Within PBEsol on HSE06 geometries, a Ru_{Al} center in AlN (charge -2, spin 3/2, about C3v symmetry, nucleus: Al with 4 N at 1.82 to 1.93 Å, 2.91 Å from the atom with the most spin, mean of 3 alike) is found to have a ²⁷Al CQ of -6.32 MHz and a ∫(ρ↑ − ρ↓) dV over the atom's Voronoi cell of 0.017 electrons.
Within hybrid DFT (HSE06), the v_{O}-v_{O} complex in theta-Al₂O₃ (charge -1, spin 1/2, on the O site with 3 Al at a mean 1.83 Å and the O site with 3 Al at a mean 1.79 Å, about C1 symmetry, nucleus: Al with 3 O at 1.81 to 1.91 Å, 2.93 Å from the atom with the most spin) is found to have a ²⁷Al CQ of -11.6 MHz, an EFG asymmetry parameter η of 0.39, a ∫(ρ↑ − ρ↓) dV over the atom's Voronoi cell of 0.160 electrons, a s contribution to the site's PAW-sphere spin magnetisation of 0.004 electrons, a local p-channel spin population (PAW-sphere projection) of 0.036 electrons and an integrated d spin density inside the atomic PAW sphere of 0.018 electrons.